First-principles data

Calculations on magnesium diffusing interstitially in theta-Al2O3 (path: the lowest for long-range travel along one line, charge +2) with PBEsol (remark: not checked against measurements) yield a migration barrier of 0.44 eV.

Calculations on an isolated system of one neutral fluorine atom and one neutral chlorine atom (in the lowest electronic state located) with scalar-relativistic r2SCAN yield an energy of the next electron configuration found above the lowest (0.4 Å apart) of 0.51 eV and an energy of the next electron configuration found above the lowest (0.45 Å apart) of 0.72 eV.